[DFT-HSE06] GeO4Ti(010) (Cmmm), film thickness 9.6 Å: electron affinity (EA) = 6.25 eV
[DFT-PBEsol] ordered Ga0.5Al0.5N, (100) thin film, ~10 Å slab cut parallel to the {11-20} planes of the hexagonal parent structure: electron affinity (EA) = 3.51 eV